Relaxed structures from a DFT study of these cases:
- P on Si's site with added H near the interface of Al2O3 on Si(001)
- P on Si's site near the interface of Al2O3 on Si(001)

They can include metastable forms and reference structures, such as a clean host or a free molecule. Learned potentials proposed many of the starting structures, and made any amorphous part.

A periodic cell (Al54H5O93PSi103, charge +2), relaxed in r2SCAN:
256
Lattice="10.8885 0 0 0 10.8885 0 0.0498 0.3116 31.9149" pbc="T T T"
O 1.457 4.245 0.028
O 4.03 7.093 0.107
Si 8.366 2.572 0.538
Si 0.238 5.291 0.513
Si 5.101 5.92 0.521
Si 6.001 10.428 0.482
Si 7.732 8.761 0.626
Si 10.689 0.43 0.672
Si 2.564 3.185 0.682
Si 3.037 8.257 0.702
Si 6.856 1.338 1.831
Si 1.376 6.962 1.791
Si 6.8 6.974 1.826
Si 1.426 1.547 1.942
Si 9.561 4.162 1.859
Si 9.483 9.693 1.876
Si 4.098 4.342 1.973
Si 4.307 9.681 1.988
Si 5.507 2.84 3.136
Si 8.201 5.589 3.143
Si 2.835 0.155 3.217
Si 0.027 8.312 3.157
Si 8.194 0.137 3.334
Si 10.889 2.853 3.304
Si 2.699 5.662 3.295
Si 5.537 8.269 3.357
Si 6.847 4.221 4.522
Si 9.549 6.958 4.544
Si 1.407 9.675 4.531
Si 4.144 1.541 4.581
Si 1.369 4.252 4.622
Si 9.553 1.506 4.664
Si 4.093 6.966 4.653
Si 6.865 9.647 4.693
Si 0.056 0.125 5.939
Si 2.756 2.878 5.944
Si 5.483 5.567 5.924
Si 5.472 0.161 5.974
Si 8.183 2.9 5.961
Si 0.013 5.617 5.955
Si 2.735 8.338 5.964
Si 8.24 8.289 5.992
Si 1.388 1.509 7.302
Si 6.839 1.524 7.325
Si 4.114 4.239 7.292
Si 9.548 4.257 7.322
Si 6.828 6.936 7.306
Si 1.387 6.969 7.325
Si 4.092 9.687 7.327
Si 9.601 9.668 7.321
Si 2.711 0.134 8.681
Si 8.224 0.149 8.66
Si 0.022 2.87 8.667
Si 5.464 2.89 8.659
Si 2.767 5.595 8.666
Si 8.207 5.622 8.686
Si 0.045 8.327 8.699
Si 5.467 8.307 8.667
Si 4.058 1.547 9.969
Si 1.379 4.247 10.013
Si 6.804 4.281 10.005
Si 6.856 9.677 10.006
Si 9.551 1.507 10.054
Si 4.113 6.954 10.052
Si 9.553 7.008 10.053
Si 1.362 9.677 10.095
Si 5.439 0.158 11.285
Si 2.72 2.859 11.37
Si 8.19 2.928 11.366
Si 0.031 5.625 11.364
Si 5.517 5.625 11.431
Si 2.746 8.297 11.418
Si 8.169 8.333 11.448
Si 10.893 0.165 11.48
Si 6.531 1.783 12.514
Si 4.154 4.172 12.67
Si 9.536 4.299 12.713
Si 4.167 9.685 12.68
Si 1.411 1.51 12.8
Si 1.393 6.911 12.779
Si 6.899 6.946 12.857
Si 9.578 9.61 12.861
H 7.446 0.626 13.665
Si 10.834 2.905 14.029
Si 2.823 5.498 14.021
Si 5.538 8.416 14.088
Si 2.84 10.98 14.069
Si 5.403 2.876 14.225
Si 8.27 5.559 14.238
Si 0.023 8.225 14.197
P 8.361 10.785 14.55
Si 4.161 6.965 15.269
Si 1.427 4.155 15.37
Si 1.442 9.659 15.387
Si 4.073 1.435 15.588
Si 9.533 1.635 15.568
Si 6.834 4.183 15.551
Si 9.598 6.911 15.699
Si 6.737 9.588 15.815
Si 0.464 0.561 16.477
Si 2.145 2.268 16.622
Si 2.686 8.13 16.636
Si 5.67 5.867 16.672
Si 0.528 5.788 16.763
Si 7.929 2.703 17.075
O 1.583 7.003 17.139
Si 7.987 8.017 17.086
Si 5.572 0.434 17.158
O 6.862 6.826 17.32
O 6.96 1.358 17.515
H 4.848 5.306 17.76
O 3.638 8.702 17.791
H 0.083 0.252 17.877
O 0.443 5.014 18.184
O 2.207 2.347 18.268
O 8.557 8.712 18.405
O 8.331 3.334 18.469
O 5.177 0.367 18.772
Al 1.633 0.858 19.341
Al 1.01 3.642 19.308
O 1.535 10.037 19.257
Al 7.033 0.846 19.483
Al 3.783 8.245 19.463
O 8.793 0.582 19.614
O 5.483 7.61 19.582
O 0.337 2.037 19.694
O 2.457 4.668 19.651
O 5.381 4.726 19.803
Al 1.171 6.065 19.776
O 7.95 5.583 19.879
O 2.279 7.479 19.982
Al 8.675 9.583 19.962
Al 6.285 6.136 20.053
O 10.721 7.239 20.086
Al 7.702 3.754 20.188
O 6.609 2.304 20.31
O 6.933 10.105 20.304
Al 0.896 8.797 20.361
O 0.155 4.742 20.53
Al 4.416 11.076 20.491
O 2.882 1.045 20.578
Al 3.9 4.436 20.599
Al 9.846 1.548 20.666
Al 9.196 6.558 20.736
O 4.305 9.37 20.724
O 10.215 9.649 20.802
Al 6.053 8.669 21.002
O 8.15 8.071 21.099
O 9.111 3.086 21.191
O 4.149 3.032 21.64
O 6.137 6.647 21.784
O 5.298 0.716 21.921
O 6.962 4.054 22.047
O 3.455 5.532 22.009
O 10.643 0.911 22.081
Al 2.74 2.007 22.069
Al 5.873 2.499 22.084
O 1.416 9.226 22.119
O 1.512 3.287 22.221
Al 10.554 4.379 22.184
O 9.131 5.633 22.273
Al 10.657 10.012 22.535
Al 4.704 6.475 22.778
O 6.258 9.134 22.752
O 7.413 1.665 22.909
Al 8.242 8.423 22.899
Al 6.718 10.927 22.928
Al 8.373 3.114 22.989
Al 2.223 4.706 22.988
O 0.766 5.649 23.055
Al 7.275 5.554 23.118
O 10.035 8.3 23.189
O 8.399 10.203 23.241
O 4.017 7.956 23.295
O 2.128 1.032 23.378
Al 2.47 8.777 23.419
O 10.12 3.132 23.496
Al 0.354 1.695 23.652
O 5.331 2.721 23.963
O 5.528 5.544 23.987
Al 0.051 7 23.977
O 7.685 7.132 23.968
O 7.983 4.323 24.323
Al 5.019 9.195 24.28
O 10.743 10.818 24.279
O 3.008 4.081 24.407
O 5.811 10.83 24.524
O 1.5 7.871 24.599
O 3.271 9.856 24.62
Al 4.772 4.186 24.71
Al 9.125 10.469 24.856
Al 2.227 0.457 25.115
Al 5.129 1.422 25.1
O 1.046 2.015 25.405
O 10.276 6.15 25.367
Al 8.892 5.056 25.605
O 3.5 1.597 25.72
Al 7.407 7.664 25.657
O 5.722 8.284 25.65
O 8.558 9.033 25.707
Al 2.327 3.164 25.879
O 8.579 0.605 26.196
Al 1.992 8.401 26.253
O 1.501 10.195 26.431
O 4.494 4.333 26.483
O 1.866 4.919 26.523
O 7.732 6.083 26.45
O 5.912 2.025 26.572
O 9.891 4.218 26.822
O 3.479 7.432 26.767
Al 0.297 5.72 26.927
Al 3.401 5.695 27.072
Al 7.379 1.363 27.191
O 0.801 7.495 27.214
Al 5.199 8.102 27.423
Al 8.244 9.738 27.377
Al 4.736 2.851 27.675
O 7.263 8.275 27.688
Al 0.435 10.86 27.713
O 2.738 2.897 27.756
O 9.966 9.713 27.948
Al 9.694 2.968 27.999
O 7.985 2.638 28.188
Al 7.624 6.574 28.178
O 7.068 10.875 28.222
O 10.634 1.508 28.337
O 5.663 6.529 28.26
O 4.688 9.415 28.382
O 9.443 6.873 28.542
Al 10.645 8.121 28.507
O 0.534 5.203 28.692
O 4.44 1.34 28.765
Al 1.924 4.18 28.919
O 3.325 5.275 28.856
O 1.804 10.927 28.927
Al 2.713 1.528 28.952
O 5.607 3.764 28.956
Al 5.462 10.744 29.112
O 7.966 5.209 29.301
Al 5.013 5.388 29.414
Al 7.288 3.623 29.527
Al 9.819 5.392 29.618
O 9.92 3.499 29.694
O 1.663 2.668 29.922
O 0.565 8.56 29.916
Al 10.861 2.053 30.17
Al 1.403 9.932 30.368
O 5.703 10.916 30.835
O 0.387 0.413 31.03
O 5.529 5.548 31.036
O 7.527 3.149 31.155
O 10.287 6.009 31.168
H 8.208 8.693 31.161
H 3.449 2.876 31.534
O 2.627 9.631 31.501
O 9.78 1.974 31.891

A periodic cell (Al54H5O93PSi103, charge +2), relaxed in r2SCAN:
256
Lattice="10.8885 0 0 0 10.8885 0 0.0498 0.3116 31.9149" pbc="T T T"
O 1.477 4.237 0.028
O 4.052 7.081 0.108
Si 8.38 2.562 0.539
Si 0.256 5.279 0.515
Si 5.121 5.905 0.521
Si 6.021 10.412 0.481
Si 7.754 8.742 0.617
Si 10.709 0.421 0.667
Si 2.585 3.172 0.675
Si 3.055 8.243 0.699
Si 6.885 1.315 1.833
Si 1.402 6.944 1.795
Si 6.826 6.954 1.823
Si 1.452 1.532 1.938
Si 9.586 4.143 1.864
Si 9.51 9.673 1.864
Si 4.123 4.321 1.971
Si 4.332 9.659 1.989
Si 5.536 2.817 3.136
Si 8.228 5.569 3.147
Si 2.863 0.138 3.217
Si 0.052 8.296 3.156
Si 8.231 0.111 3.333
Si 0.033 2.834 3.308
Si 2.729 5.64 3.298
Si 5.566 8.245 3.358
Si 6.877 4.194 4.525
Si 9.578 6.94 4.541
Si 1.437 9.656 4.529
Si 4.178 1.52 4.582
Si 1.403 4.229 4.628
Si 9.592 1.477 4.664
Si 4.127 6.939 4.657
Si 6.905 9.62 4.688
Si 5.518 5.535 5.935
Si 0.1 0.104 5.955
Si 5.52 0.138 5.973
Si 2.797 2.855 5.954
Si 8.217 2.862 5.964
Si 0.042 5.598 5.955
Si 2.768 8.32 5.963
Si 8.27 8.257 6.004
Si 1.438 1.485 7.316
Si 6.873 1.5 7.341
Si 4.153 4.211 7.31
Si 9.575 4.233 7.31
Si 6.863 6.899 7.319
Si 1.415 6.954 7.32
Si 4.132 9.672 7.314
Si 9.625 9.652 7.323
Si 2.804 0.134 8.698
Si 8.263 0.12 8.693
Si 0.056 2.854 8.661
Si 5.505 2.863 8.694
Si 8.221 5.549 8.705
Si 2.799 5.576 8.667
Si 0.078 8.307 8.702
Si 5.497 8.287 8.664
Si 4.165 1.496 10.044
Si 1.431 4.211 10.007
Si 4.159 6.917 10.048
Si 9.597 6.935 10.022
Si 6.881 9.629 10.012
Si 9.611 1.498 10.056
Si 6.866 4.192 10.075
Si 1.451 9.65 10.058
Si 5.566 0.142 11.389
Si 0.131 0.154 11.415
Si 2.779 2.845 11.388
Si 0.07 5.579 11.356
Si 5.544 5.584 11.449
Si 8.208 8.23 11.396
Si 2.793 8.268 11.411
Si 8.212 2.814 11.462
H 8.347 10.92 11.885
Si 9.307 9.926 12.621
Si 4.152 4.189 12.71
Si 9.535 4.297 12.698
Si 1.337 6.974 12.749
Si 4.175 9.691 12.669
Si 1.425 1.528 12.797
Si 6.831 1.482 12.882
Si 6.899 6.947 12.851
Si 10.819 2.918 14.042
Si 2.781 5.551 14.021
Si 10.802 8.348 14.098
Si 5.543 8.444 14.097
Si 2.853 11 14.071
Si 5.429 2.873 14.229
Si 8.267 5.566 14.236
P 8.085 0.203 14.4
Si 4.16 6.986 15.245
Si 1.385 9.688 15.318
Si 1.412 4.174 15.355
Si 9.466 1.66 15.549
Si 4.051 1.482 15.593
Si 6.822 4.221 15.566
Si 9.592 6.987 15.626
Si 6.738 9.724 15.754
Si 0.405 0.569 16.454
Si 2.098 2.277 16.616
Si 2.667 8.16 16.607
Si 0.513 5.824 16.741
Si 5.683 5.94 16.672
Si 8.003 8.129 17.032
Si 7.918 2.744 17.101
O 1.589 7.016 17.103
Si 5.539 0.484 17.169
O 6.846 6.971 17.243
O 6.921 1.416 17.542
H 4.901 5.411 17.803
O 3.583 8.753 17.776
H 0.044 0.246 17.856
O 0.409 5.063 18.17
O 2.162 2.369 18.261
O 8.56 8.782 18.377
O 8.331 3.361 18.498
O 5.143 0.401 18.782
Al 1.598 0.886 19.34
Al 0.964 3.67 19.295
O 1.497 10.066 19.256
Al 3.748 8.274 19.446
Al 7 0.877 19.488
O 8.76 0.614 19.627
O 5.447 7.629 19.566
O 0.301 2.063 19.694
O 2.413 4.688 19.651
O 5.333 4.746 19.812
Al 1.134 6.091 19.773
O 7.907 5.609 19.873
O 2.245 7.504 19.965
Al 8.649 9.617 19.954
Al 6.239 6.154 20.056
O 10.687 7.266 20.084
Al 7.682 3.779 20.201
O 6.583 2.334 20.319
O 6.902 10.125 20.293
Al 0.863 8.823 20.357
Al 4.382 0.211 20.491
O 0.109 4.768 20.516
O 2.847 1.069 20.577
Al 3.853 4.454 20.603
Al 9.817 1.573 20.675
Al 9.16 6.58 20.729
O 4.273 9.391 20.715
O 10.184 9.675 20.805
Al 6.022 8.689 20.991
O 8.121 8.095 21.088
O 9.09 3.113 21.208
O 4.113 3.053 21.646
O 6.101 6.678 21.778
O 5.271 0.737 21.918
O 3.417 5.555 22.012
O 10.616 0.935 22.087
Al 2.702 2.03 22.068
Al 5.843 2.522 22.084
O 6.935 4.079 22.052
O 1.389 9.245 22.117
O 1.476 3.313 22.215
Al 10.52 4.394 22.176
O 9.097 5.657 22.268
Al 10.63 10.033 22.535
O 6.231 9.156 22.744
Al 4.673 6.494 22.774
O 7.385 1.686 22.911
Al 8.213 8.444 22.891
Al 6.692 10.947 22.925
Al 8.346 3.133 23
Al 2.188 4.726 22.992
O 0.731 5.669 23.048
Al 7.251 5.576 23.12
O 10.007 8.32 23.188
O 8.372 10.222 23.243
O 3.992 7.976 23.295
O 2.099 1.057 23.38
Al 2.445 8.796 23.416
O 10.093 3.153 23.508
Al 0.324 1.713 23.662
O 5.308 2.74 23.964
O 5.5 5.564 23.982
Al 10.911 7.02 23.976
O 7.657 7.156 23.965
O 7.956 4.346 24.328
Al 4.998 9.212 24.279
O 10.72 10.834 24.281
O 2.981 4.097 24.406
O 5.788 10.847 24.522
O 1.477 7.886 24.596
O 3.248 9.876 24.615
Al 4.746 4.206 24.707
Al 9.102 10.482 24.857
Al 2.206 0.473 25.114
Al 5.11 1.44 25.099
O 1.025 2.029 25.413
O 10.259 6.162 25.367
Al 8.875 5.067 25.608
O 3.481 1.612 25.718
Al 7.389 7.68 25.659
O 5.704 8.303 25.653
O 8.543 9.047 25.712
Al 2.31 3.175 25.881
O 8.565 0.62 26.198
Al 1.973 8.412 26.25
O 1.482 10.205 26.429
O 4.478 4.347 26.481
O 1.852 4.93 26.527
O 7.72 6.1 26.453
O 5.897 2.037 26.571
O 9.875 4.23 26.826
O 3.462 7.445 26.768
Al 0.282 5.729 26.927
Al 3.386 5.707 27.075
Al 7.364 1.375 27.193
O 0.783 7.505 27.212
Al 5.184 8.115 27.426
Al 8.231 9.748 27.383
Al 4.724 2.864 27.675
O 7.248 8.287 27.693
Al 0.424 10.868 27.717
O 2.731 2.908 27.758
Al 9.683 2.976 28.004
O 9.954 9.723 27.955
O 7.974 2.645 28.195
Al 7.613 6.585 28.182
O 7.055 10.886 28.224
O 10.626 1.515 28.341
O 5.65 6.54 28.262
O 4.675 9.424 28.392
Al 10.634 8.131 28.511
O 9.43 6.885 28.555
O 0.523 5.213 28.692
O 4.434 1.35 28.77
Al 1.914 4.189 28.921
O 3.314 5.285 28.859
O 1.804 10.932 28.922
Al 2.706 1.537 28.951
O 5.599 3.772 28.955
Al 5.454 10.753 29.117
O 7.959 5.216 29.304
Al 5.005 5.395 29.413
Al 7.279 3.631 29.536
Al 9.812 5.399 29.624
O 9.915 3.505 29.698
O 1.657 2.675 29.923
O 0.568 8.564 29.913
Al 10.858 2.057 30.171
Al 1.418 9.93 30.363
O 5.711 10.915 30.839
O 0.405 0.412 31.026
O 5.54 5.537 31.031
O 7.534 3.15 31.162
O 10.298 6.003 31.176
H 8.226 8.672 31.151
H 3.465 2.866 31.52
O 2.639 9.615 31.498
O 9.793 1.965 31.887

A periodic cell (Al54H5O93PSi103, charge +2), relaxed in r2SCAN:
256
Lattice="10.8885 0 0 0 10.8885 0 0.0498 0.3116 31.9149" pbc="T T T"
O 1.469 4.245 0.021
O 4.042 7.089 0.104
Si 8.37 2.568 0.537
Si 0.247 5.285 0.511
Si 5.111 5.914 0.518
Si 6.01 10.42 0.48
Si 7.745 8.752 0.616
Si 10.697 0.424 0.666
Si 2.575 3.181 0.671
Si 3.046 8.251 0.696
Si 6.872 1.325 1.834
Si 1.391 6.952 1.79
Si 6.816 6.964 1.818
Si 1.441 1.539 1.931
Si 9.575 4.151 1.859
Si 9.497 9.681 1.867
Si 4.112 4.331 1.968
Si 4.32 9.67 1.986
Si 5.523 2.83 3.133
Si 8.215 5.579 3.139
Si 2.85 0.149 3.21
Si 0.042 8.302 3.152
Si 8.216 0.122 3.332
Si 0.018 2.841 3.299
Si 2.715 5.65 3.292
Si 5.554 8.257 3.351
Si 6.87 4.205 4.521
Si 9.571 6.942 4.537
Si 1.43 9.661 4.523
Si 4.167 1.526 4.578
Si 1.397 4.229 4.619
Si 9.584 1.484 4.663
Si 4.123 6.942 4.65
Si 6.893 9.623 4.689
Si 0.091 0.111 5.942
Si 2.785 2.863 5.946
Si 5.505 5.544 5.929
Si 0.033 5.596 5.943
Si 2.764 8.326 5.95
Si 5.506 0.15 5.962
Si 8.204 2.873 5.952
Si 8.26 8.262 5.992
Si 1.437 1.48 7.31
Si 6.863 1.508 7.329
Si 4.149 4.21 7.306
Si 9.585 4.221 7.309
Si 1.423 6.941 7.301
Si 6.866 6.897 7.315
Si 4.137 9.659 7.311
Si 9.622 9.653 7.308
Si 2.804 0.135 8.679
Si 8.251 0.13 8.654
Si 0.056 2.845 8.659
Si 5.495 2.867 8.681
Si 8.215 5.542 8.687
Si 2.794 5.576 8.66
Si 0.075 8.306 8.663
Si 5.501 8.283 8.658
Si 4.16 1.492 10.035
Si 9.582 1.487 10.046
Si 1.434 4.199 10.007
Si 4.169 6.909 10.043
Si 9.623 6.92 9.989
Si 1.461 9.618 10.026
Si 6.885 9.655 9.998
Si 6.864 4.191 10.066
Si 0.074 5.577 11.35
Si 5.545 0.131 11.371
Si 0.118 0.156 11.379
Si 2.773 2.83 11.374
Si 8.214 2.829 11.444
Si 5.557 5.588 11.434
Si 8.192 8.235 11.354
Si 2.798 8.259 11.399
Si 9.848 9.369 12.484
Si 4.183 4.156 12.69
Si 9.546 4.29 12.699
Si 1.445 6.868 12.747
Si 4.179 9.67 12.671
Si 1.43 1.505 12.803
Si 6.78 1.525 12.847
Si 6.917 6.942 12.861
H 8.774 10.324 13.738
Si 10.836 2.923 14.025
Si 2.85 5.48 14.02
Si 0.067 8.204 14.148
Si 5.538 8.426 14.09
Si 2.862 10.984 14.063
Si 5.42 2.875 14.223
Si 8.276 5.553 14.233
P 7.92 0.36 14.507
Si 4.148 6.982 15.263
Si 1.414 4.176 15.364
Si 1.429 9.681 15.355
Si 4.041 1.478 15.593
Si 9.478 1.724 15.577
Si 6.812 4.219 15.571
Si 9.593 6.949 15.656
Si 6.665 9.713 15.795
Si 0.379 0.548 16.442
Si 2.078 2.268 16.605
Si 2.668 8.153 16.62
Si 0.507 5.815 16.746
Si 5.69 5.953 16.666
Si 8.018 8.149 17.017
Si 7.9 2.758 17.108
O 1.571 7.02 17.122
Si 5.511 0.492 17.182
O 6.866 6.984 17.218
O 6.917 1.407 17.537
H 10.905 0.223 17.844
H 4.937 5.42 17.815
O 3.605 8.729 17.785
O 0.409 5.044 18.17
O 2.155 2.346 18.251
O 8.575 8.795 18.364
O 8.314 3.364 18.508
O 5.128 0.415 18.794
O 1.493 10.061 19.247
Al 1.596 0.879 19.341
Al 0.961 3.664 19.298
Al 7 0.876 19.489
Al 3.755 8.26 19.454
O 8.76 0.615 19.629
O 5.455 7.62 19.577
O 0.299 2.057 19.696
O 2.413 4.678 19.651
O 5.332 4.738 19.82
Al 1.134 6.086 19.768
O 7.907 5.605 19.879
Al 8.652 9.617 19.95
O 2.247 7.497 19.972
Al 6.241 6.144 20.07
O 10.687 7.263 20.079
Al 7.677 3.776 20.212
O 6.582 2.329 20.327
O 6.903 10.121 20.279
Al 0.864 8.819 20.354
Al 4.375 0.208 20.499
O 0.105 4.768 20.517
O 2.838 1.061 20.586
Al 3.851 4.447 20.607
Al 9.816 1.571 20.679
Al 9.164 6.574 20.73
O 4.276 9.387 20.714
O 10.185 9.673 20.804
Al 6.028 8.692 20.987
O 8.12 8.094 21.084
O 9.09 3.111 21.214
O 4.109 3.045 21.65
O 6.108 6.662 21.792
O 5.271 0.73 21.923
O 3.418 5.55 22.015
O 10.612 0.931 22.091
Al 2.693 2.029 22.071
Al 5.84 2.516 22.089
O 6.933 4.073 22.057
O 1.389 9.244 22.116
O 1.471 3.316 22.21
Al 10.52 4.389 22.178
O 9.097 5.655 22.271
Al 10.629 10.029 22.535
O 6.23 9.153 22.741
Al 4.673 6.489 22.78
O 7.384 1.682 22.918
Al 8.211 8.439 22.889
Al 6.691 10.944 22.931
Al 8.344 3.13 23.006
Al 2.186 4.724 22.993
Al 7.246 5.574 23.121
O 0.729 5.667 23.05
O 10.005 8.317 23.186
O 8.369 10.217 23.244
O 3.991 7.972 23.295
O 2.091 1.06 23.386
Al 2.442 8.792 23.416
O 10.092 3.149 23.514
Al 0.315 1.706 23.671
O 5.304 2.735 23.967
O 5.495 5.56 23.992
Al 10.908 7.017 23.976
O 7.656 7.154 23.967
O 7.953 4.344 24.33
Al 4.994 9.209 24.279
O 10.716 10.828 24.285
O 2.975 4.088 24.406
O 5.786 10.842 24.526
O 1.473 7.885 24.597
O 3.246 9.876 24.61
Al 4.74 4.2 24.71
Al 9.098 10.478 24.859
Al 2.203 0.47 25.117
Al 5.105 1.435 25.102
O 1.018 2.022 25.423
O 10.254 6.162 25.368
Al 8.87 5.068 25.609
O 3.476 1.608 25.723
Al 7.384 7.678 25.659
O 5.699 8.3 25.653
O 8.537 9.044 25.714
Al 2.303 3.173 25.884
O 8.56 0.619 26.198
Al 1.966 8.407 26.252
O 1.479 10.201 26.429
O 4.47 4.342 26.483
O 1.846 4.93 26.524
O 7.714 6.099 26.454
O 5.891 2.035 26.573
O 9.87 4.23 26.826
O 3.456 7.442 26.768
Al 0.276 5.727 26.927
Al 3.379 5.705 27.076
Al 7.359 1.374 27.193
O 0.777 7.502 27.213
Al 5.178 8.113 27.426
Al 8.225 9.746 27.385
Al 4.717 2.861 27.676
O 7.241 8.286 27.695
Al 0.417 10.868 27.713
O 2.721 2.908 27.761
Al 9.677 2.976 28.002
O 9.949 9.722 27.954
O 7.968 2.646 28.193
Al 7.606 6.584 28.182
O 7.049 10.885 28.224
O 10.617 1.514 28.34
O 5.643 6.538 28.261
O 4.668 9.424 28.39
Al 10.627 8.129 28.511
O 9.424 6.884 28.553
O 0.518 5.211 28.693
O 4.425 1.349 28.77
Al 1.907 4.188 28.927
O 3.307 5.284 28.86
O 1.794 10.931 28.922
Al 2.697 1.535 28.952
O 5.592 3.771 28.956
Al 5.447 10.753 29.115
O 7.951 5.216 29.303
Al 4.997 5.394 29.413
Al 7.272 3.63 29.533
Al 9.804 5.399 29.622
O 9.908 3.505 29.697
O 1.648 2.672 29.926
O 0.561 8.561 29.914
Al 10.847 2.055 30.17
Al 1.405 9.931 30.362
O 5.703 10.92 30.837
O 0.389 0.411 31.025
O 5.532 5.542 31.03
H 8.219 8.686 31.149
O 7.524 3.15 31.16
O 10.287 6.007 31.173
H 3.46 2.877 31.519
O 2.629 9.622 31.495
O 9.782 1.968 31.887
